[r²SCAN and r²SCAN+rVV10] GeSe2 in Fdd2, No. 43 (remark: signs depend on the cell's orientation): Pockels tensor component r51 = 6.65 pm/V, Pockels tensor component r13 = 4.67 pm/V, Pockels tensor component r33 = 2.67 pm/V, Pockels tensor component r23 = -2.53 pm/V, Pockels tensor component r42 = -2.42 pm/V
[r²SCAN+rVV10] Sc2Te5O13 in P-1: square root of the a-axis mean-square displacement of Sc at 298 K = 0.074 Å, root-mean-square displacement of scandium atoms along b at 298 K = 0.086 Å, root-mean-square displacement of scandium along the c axis at 298 K = 0.084 Å, square root of the a-axis mean-square displacement of Te at 298 K = 0.080 Å, root-mean-square displacement of tellurium atoms along b at 298 K = 0.077 Å, root-mean-square displacement of tellurium along the c axis at 298 K = 0.079 Å
[r²SCAN+rVV10] VO(AsO4) in P21/c, at 300 K: κph ∥ a = 9.8 W m-1 K-1, κL along b = 2.6 W m-1 K-1, lattice thermal conductivity along [001] = 9.6 W m-1 K-1
[r²SCAN] V2O3(SeO4)2 in C2/c, No. 15: V/N = 13.0 Å³ per atom